Computed values

We ran harmonic transition-state theory on r2SCAN+rVV10//rev-vdW-DF2 on dissociation of adsorbed Ru(CH₃C(CH)C(CH₂)CH₃) into Ru* and CH₃C(CH)C(CH₂)CH₃* on Ru(0001) (remark: the same calculation in rev-vdW-DF2 missed its lab check on barriers) and found that its lg(k_fwd/s⁻¹) at 200 °C is 10.5, its lg(k_fwd/s⁻¹) at 300 °C is 10.9, its lg(k_fwd/s⁻¹) at 400 °C is 11.1 and its log10(k_rev/s⁻¹) at 300 °C, per site at unit coverages is 7.5.
We ran harmonic transition-state theory on RPBE//rev-vdW-DF2 on the reaction Al(CH3CH(CH2)CH3)3* + Co(tmeda)Cl2* → Al(CH3CH(CH2)CH3)3Cl* + Co(tmeda)Cl* on Al/Co-terminated CoAl(110) (tmeda: tetramethylethylenediamine) (remark: may include the slab's own magnetism; only an estimate, as no saddle converged) and found that its log10(kf/s⁻¹) at 200 °C, per site at unit coverages is -2.8, its log10(kf/s⁻¹) at 300 °C, per site at unit coverages is -0.7 and its log10(kf/s⁻¹) at 400 °C, per site at unit coverages is 0.7.
When Ta(NH₂)Cl₅(ads) → Ta(NH)Cl₅(ads) + H(ads) on ε-TaN(10-11) (N termination) is calculated with harmonic transition-state theory on rev-vdW-DF2 (remark: this method missed its lab check on barriers), the lg(k_fwd/s⁻¹) at 200 °C is 9.1, the lg(k_fwd/s⁻¹) at 300 °C is 9.7, the lg(k_fwd/s⁻¹) at 400 °C is 10.2 and the log10(k_rev/s⁻¹) at 300 °C, per site at unit coverages is -7.0.
When the elementary step Al(C₂H₅)₂Cl* → Al(C₂H₅)Cl* + C₂H₅* on IrAl(110) with mixed Al/Ir termination is calculated with harmonic transition-state theory on r2SCAN+rVV10//rev-vdW-DF2 (remark: the same calculation in rev-vdW-DF2 missed its lab check on barriers), the lg(k_fwd/s⁻¹) at 200 °C is 11.6, the lg(k_fwd/s⁻¹) at 300 °C is 11.8, the lg(k_fwd/s⁻¹) at 400 °C is 11.9, the log10(k_rev/s⁻¹) at 300 °C, per site at unit coverages is 8.5 and the log10 of the reactive sticking coefficient at 300 °C is 0.0.